Calculated properties

RbLi3In4H4 [Pm] by WC (remark: doubtful: it includes the strain energy of another functional's geometry) -> ΔE_f -0.12 eV atom⁻¹
YAl2Ga6 [P6/mmm, hexagonal] by optB88-vdW (remark: doubtful: it includes the strain energy of another functional's geometry) -> ΔE_f -0.09 eV atom⁻¹